[B2GP-PLYP-D3(BJ)//ωB97X-D3(BJ)] the gas-phase dissociative ionization e⁻ + BH(NHMe)2 → B(NHMe)2⁺ + H + 2 e⁻ (remark: not checked against measurements): thermochemical reaction threshold ΔE(0 K) = 9.81 eV
[B2GP-PLYP-D3(BJ)//ωB97X-D3(BJ)] gas-phase dissociative electron attachment e⁻ + Ge(OEt)3 → Ge(OEt)2 + OEt⁻ (remark: not checked against measurements): thermochemical reaction threshold ΔE(0 K) = -0.08 eV
[PBE0-D3(BJ)//ωB97X-D3(BJ)] dissociative electron ionisation of an isolated RhI(CO)₃ molecule into RhI(CO)₂⁺, neutral CO and 2 outgoing electrons (remark: not checked against measurements): thermochemical reaction threshold ΔE(0 K) = 10.28 eV
[PBE0-D3(BJ)//ωB97X-D3(BJ)] dissociative electron ionisation of an isolated BCl₃(PH₃) molecule into BCl₃⁺, neutral PH₃ and 2 outgoing electrons (remark: not checked against measurements): thermochemical reaction threshold ΔE(0 K) = 11.57 eV
[ωB97M-V//ωB97X-D3(BJ)] dipolar dissociation (DD) channel e⁻ + Ti(SH)₄ → [SH]⁻ + [Ti(SH)₃]⁺ + e⁻ (gas phase) (remark: not checked against measurements): thermochemical reaction threshold ΔE(0 K) = 8.56 eV
[PBE0-D3(BJ)//ωB97X-D3(BJ)] gas-phase electron-impact dissociative ionization e + ReO₂F₂ → ReOF₂⁺ + O + 2e (remark: not checked against measurements; a ground state's spin is unsure): thermochemical reaction threshold ΔE(0 K) = 15.15 eV
[ωB97M-V//ωB97X-D3(BJ)] polar dissociation of an isolated MoCl₂(OH) molecule to MoCl(OH)⁺ and Cl⁻ by electron impact (remark: not checked against measurements): thermochemical reaction threshold ΔE(0 K) = 8.47 eV
[ωB97M-V//ωB97X-D3(BJ)] the gas-phase dissociative ionization e⁻ + Hthd → thd⁺ (rearranged) + H + 2 e⁻, parent molecule: 2,2,6,6-tetramethyl-3,5-heptanedione (enol), thd: the neutral radical of the 2,2,6,6-tetramethyl-3,5-heptanedionato ligand: thermochemical reaction threshold ΔE(0 K) = 10.20 eV